Simulation summary

| Formula | Case | Theory | Remark | Result |
|---|---|---|---|---|
| the gas-phase dissociation GeH(OH)⁻ → Ge(OH)⁻ + H | - | ωB97M-V//ωB97X-D3(BJ) | not checked against measurements | energy of dissociation at 0 K 2.83 eV |
| tetragonal rutile tin dioxide | Sn-site In, charge -1, atom: Sn with 6 O at 2.03 to 2.08 Å, 3.2 Å from the defect | HSE06 ΔSCF on r2SCAN geometries | such values missed their lab check, which had only other elements | Sn 3d core-level binding energy shift from the defect-free crystal -0.52 eV |
| YF3 (010) | reaction Y* + 3 F* + 3 Al(CH3)3(g) → Y vacancy + Y(CH3)3(g) + 3 AlF(CH3)2(g) at a top Y atom (originally bonded to 8 F), lateral cell area of 1.66 nm² | r2SCAN+rVV10 | this method missed its lab check on which materials etch | overall reaction energy per removed atom 8.35 eV |
| Si-O hydrolysis step in acidic wet etching of SiO2 (modeled by the Si(OH)2F-OSiH3 cluster) with aqueous H3O⁺ | 3 additional explicit H₂O, etchant at 1 mol L⁻¹, associative reaction path | ωB97M-V/C-PCM//B3LYP-D4 | this method missed its lab check; in ωB97M-V/SMD it lies below a neighboring minimum, so is no barrier from that side; probably too high, as the hydronium must stay beside the bond | Gibbs free energy of the first transition state (Si-O bond formation) relative to the separated reactants at 25 °C 68.0 kJ mol⁻¹ |